Computed values

tetragonal yttrium indium tungsten oxide YInWO6 (P42nm)
functional: HSE06
calculated direct gap Eg^dir: 3.87 eV
calculated fundamental gap including spin–orbit effects: 3.84 eV
calculated minimum direct band gap with spin-orbit coupling: 3.84 eV

monoclinic silver aluminum selenide Ag3AlSe3 (P21/c)
functional: r2SCAN+rVV10
calculated direct gap Eg^dir: 1.49 eV

monoclinic CrKP2SeS6 (C2)
functional: HSE06
calculated direct gap Eg^dir: 3.04 eV

rhombohedral copper chromium tantalum sulfide Cu2Cr3TaS8 (R-3m)
functional: HSE06
calculated direct gap Eg^dir: 0.51 eV